DFT results

formula  space group  case  method  cubic anharmonic force as a percentage of the harmonic force at classical thermal displacements  percentage contribution of four-phonon processes to the scattering of heat-carrying phonons  coherences' conductivity κ_C as a percentage of total lattice thermal conductivity
PtSeS  C2/m  temperature: 300 K  r²SCAN+rVV10  13  5  0.00
IrAsS4  C2/m  temperature: 300 K  r²SCAN+rVV10  13  4  0.00
cubic perovskite RbMgF3  Pm-3m  temperature: 300 K  DFT-r2SCAN  18  10  6
AlGeS  R-3m  temperature: 600 K  r²SCAN+rVV10  23  15  1
ordered Ba0.25Ca0.75F2  Pm-3m  temperature: 300 K  DFT-r2SCAN  20  10  19
AgGaTeS  Cc  temperature: 300 K  r²SCAN+rVV10  22  25  10
Cs2LiVS4  Fddd  at 300 K  r²SCAN+rVV10  21  24  19
CaMg2CrN4  Pmn21  temperature: 600 K  DFT-r2SCAN  21  8  11
ScSnNbO6  P42nm  temperature: 300 K  DFT-r2SCAN  14  5  5
Ac2O2Se  P-3m1  at 600 K  DFT-r2SCAN  20  10  3
ZnPt3O6  Cmmm  temperature: 300 K  DFT-r2SCAN  12  11  1
Mg2GaSbO6  R3  temperature: 600 K  DFT-r2SCAN  20  8  10
Sr2ScAlS5  Cmc21  at 300 K  DFT-r2SCAN  18  9  8
vasilite (Pd16S7)  -  temperature: 300 K  DFT-r2SCAN  23  14  26
SrCa2SbN  P4/mmm  temperature: 600 K  DFT-r2SCAN  20  23  11
ThNCl  P4/nmm  temperature: 600 K  DFT-r2SCAN  16  16  5